InGa2Te2Se (#8), 2D slab, N = 2 layers
functional: rev-vdW-DF2
harmonic mean of the directional hole effective masses: 0.486 m₀

BaSr3N2FBr (P2/m)
functional: DFT (PBEsol)
formation energy referenced to the R-3m phases of Ba4N2FBr and Sr4N2FBr: 9.655 meV atom⁻¹

Ag2GaAlTe4 (#42)
functional: GW (G0W0 from r2SCAN)
calculated electronic band gap: 1.02 eV

RbTlBr3 (#148), Tl-site Hg (Hg(Tl)) (site 1 of 2), 1/6 substitution
functional: PET-OMAD-S (machine-learned potential)
substitution energy: 0.60 eV

Ti2BN (#63), neutral N vacancy (V(N)), calculated in a cell of 32 atoms
functional: PBEsol+DMFT
largest long-lived d-shell local moment in the paramagnetic state: 0.204 μ_B
instantaneous d-shell moment (maximum over sites): 1.588 μ_B

PbFe2HfO6 (#38), neutral interstitial O (O(i)), 30-atom host supercell, chemical potentials taken from the elemental phases
functional: BEEF-vdW
remark: not the ground state; doubtful: it includes the strain energy of another functional's geometry
E_form: 0.53 eV

HfCo2Ga (#123), Co-site Al (Al(Co)), 1/16 substitution
functional: r2SCAN+SOC
remark: doubtful: the average over energy may be far from the value at the Fermi level itself, and can even change the other way
density of states within about 0.4 eV of the Fermi energy: 0.614 states/eV per atom

CeCuOS (#129)
functional: HSE06 hybrid DFT
largest local magnetic moment (spin contribution): 0.906 μ_B

AgInHfS4 (#74)
functional: HSEsol
calculated largest Eg near the Fermi energy: 1.500 eV
calculated energy gap between occupied and unoccupied states: 1.500 eV

Au3InSb2 (#139), (001) facet, 8.6 Å thick film
functional: SOGGA
work function Φ: 4.60 eV

Ba2MgAs2 (Cmc21), Sr substituting for Ba (7-fold site), 1 in 12
functional: r2SCAN+rVV10
substitution energy: -0.07 eV

Hf4ZnGa (#124)
functional: DFT (PBEsol)
remark: without LO-TO splitting
ω_max(Γ): 274 cm-1